Crystal; Case; Functional; Remark; Nuclear quadrupole coupling constant C_Q of ¹⁷O [MHz]
a-In–Ga–Zn–O with cation ratio In:Ga:Zn = 5:1:6; "O atom (bonded to 3 In and 1 Zn; 3.76 Å from the defect) at interstitial H (charge -1; as a hydroxyl; nearest metals Zn at 2.4 Å, In at 2.6 Å, In at 2.8 Å, In at 2.9 Å and In at 3.1 Å)"; LAK on r2SCAN geometries; "such values missed their lab check; a learned potential made the glass; metals trap two of the electrons, and in HSE06 such forms are almost never as stable as charge +1; includes a lasting rearrangement of the glass"; 2.61